We ran PBEsol on ordered Mg2Sn0.5Si0.5O4 (F-43m) and found that its lowest optical phonon at the zone centre (negative if imaginary) is 161.3 cm⁻¹, its mean electronic relative permittivity is 3.449, its long-wavelength refractive index (mean over directions) is 1.857 and its birefringence (extraordinary less ordinary index) is 0.000.
We ran MACE-MPA-0 (machine-learned potential) on TiCoNi2Al2 (Amm2) and found that its lowest optical phonon at the zone centre (negative if imaginary) is 19.47 cm⁻¹.